{"formula": "LiAu3", "case": "(111) film, about 9 Å thick, with Pd for the outermost Au", "xc": "DFT-LDA", "density of states within about 0.2 eV of the Fermi level [states/eV per atom]": 0.376}
{"formula": "TaFeP", "sg": "Pnma", "case": "(001) surface, 13.7 Å film", "xc": "DFT (PBEsol)", "remark": "doubtful", "density of states within about 0.2 eV of the Fermi level [states/eV per atom]": 0.717}
{"formula": "PdNi5", "sg": "P2/m", "xc": "r2SCAN meta-GGA", "density of states within about 0.2 eV of the Fermi level [states/eV per atom]": 1.240, "spin polarisation near the Fermi level [%]": -76.79, "largest spin moment on one atom [μB]": 0.791}
{"formula": "Fe-Pt-Ga compound FePtGa₂", "sg": "P4/mmm, tetragonal", "xc": "DFT-LDA", "remark": "doubtful", "density of states within about 0.2 eV of the Fermi level [states/eV per atom]": 0.341}
{"formula": "calcium nitride (CaN₂)", "sg": "I4/mmm, tetragonal", "xc": "PBE+D4", "density of states within about 0.2 eV of the Fermi level [states/eV per atom]": 0.438, "mean Fermi velocity [10⁵ m/s]": 5.540}
{"formula": "nickel antimonide (NiSb₂)", "sg": "Pnnm, orthorhombic", "case": "(001) surface plane, t_film = 9.7 Å", "xc": "r2SCAN+rVV10", "density of states within about 0.2 eV of the Fermi level [states/eV per atom]": 0.490}
{"formula": "SnGe₄C(11-20)", "sg": "P3m1, trigonal", "case": "t_film = 5.8 Å", "xc": "r2SCAN meta-GGA", "density of states within about 0.2 eV of the Fermi level [states/eV per atom]": 0.185}
{"formula": "scandium tantalum gallium arsenide (Sc₂Ta₂GaAs)", "sg": "F222, orthorhombic", "case": "(110) surface plane, t_film = 11.4 Å", "xc": "r2SCAN meta-GGA", "density of states within about 0.2 eV of the Fermi level [states/eV per atom]": 0.508}
{"formula": "Ta₅NbC₃N₃(010)", "sg": "Amm2, orthorhombic", "case": "t_film = 13.6 Å", "xc": "DFT (PBEsol)", "density of states within about 0.2 eV of the Fermi level [states/eV per atom]": 0.345}
{"formula": "tungsten molybdenum carbide (WMo₂C₃)", "sg": "P-6m2, hexagonal", "case": "(11-20) surface plane, t_film = 7.2 Å", "xc": "DFT (PBE)", "remark": "doubtful", "density of states within about 0.2 eV of the Fermi level [states/eV per atom]": 0.384}
{"formula": "Cu2Sb-type MnAlGe(100)", "case": "t_film = 7.8 Å", "xc": "vdW-DF2", "density of states within about 0.2 eV of the Fermi level [states/eV per atom]": 0.624, "spin polarisation near the Fermi level [%]": -6.95, "largest spin moment on one atom [μB]": 2.982}
{"formula": "rock-salt HfN", "sg": "Fm-3m", "case": "(001) surface, 20.4 Å film", "xc": "AM05", "density of states within about 0.2 eV of the Fermi level [states/eV per atom]": 0.311}
{"formula": "WC-type NbN(11-20)", "sg": "P-6m2, hexagonal", "case": "t_film = 7.4 Å", "xc": "vdW-DF", "density of states within about 0.2 eV of the Fermi level [states/eV per atom]": 0.571}
{"formula": "Al-Cu compound AlCu", "sg": "P-6m2, hexagonal", "case": "(11-20) surface plane, t_film = 8.3 Å", "xc": "DFT-LDA", "density of states within about 0.2 eV of the Fermi level [states/eV per atom]": 0.361}
{"formula": "TiZnTe4", "sg": "P2/m", "case": "(100) surface, 17.7 Å film", "xc": "DFT-LDA", "density of states within about 0.2 eV of the Fermi level [states/eV per atom]": 0.522}
{"formula": "fcc Ca(110)", "case": "t_film = 13.5 Å", "xc": "WC", "density of states within about 0.2 eV of the Fermi level [states/eV per atom]": 1.393}